Rb2GdTmS4 (space group P-3m1); r2SCAN+rVV10; electron effective mass in the ab plane: 0.63 mₑ; electron effective mass me* along the c direction: 0.84 mₑ
Rb3Y2(BO3)3 (space group Pna21); r2SCAN; electron m* (∥ a): 0.50 mₑ; electron effective mass me* along the c direction: 0.53 mₑ; effective electron mass in the b direction: 0.54 mₑ
C₁₉H₁₆ClNO (space group P1̄, no. 2); r2SCAN+rVV10; effective mass mn* for electrons 18° away from [111]: 1.3 mₑ; effective mass mn* for electrons 26° away from [111̄]: 3.0 mₑ; effective mass mn* for electrons 20° away from [11̄0]: 5.6 mₑ
K₃PrTb₂Te₆ (space group C2/m, no. 12); r2SCAN+rVV10; effective electron mass in the b direction: 0.41 mₑ; electron m* (∥ a): 0.42 mₑ; out-of-plane (⊥ ab) electron effective mass m*: 0.72 mₑ
Cs₂OsOCl₅ (space group I4mm, no. 107); r2SCAN+rVV10; electron effective mass in the ab plane: 15 mₑ; electron effective mass me* along the c direction: 45 mₑ
K2ScF5 (space group C2/m); r2SCAN; effective electron mass in the b direction: 2.1 mₑ; effective electron mass at 23° to the ab-plane normal: 23 mₑ
Sr2FePuO6 (space group P21/c); r2SCAN+U; effective mass mn* for electrons 15° away from [101̄]: 44 mₑ
Rb₂HfS₄ (space group Pbca, no. 61); r2SCAN+rVV10; effective electron mass in the b direction: 1.6 mₑ; electron m* (∥ a): 3.1 mₑ; electron effective mass me* along the c direction: 14 mₑ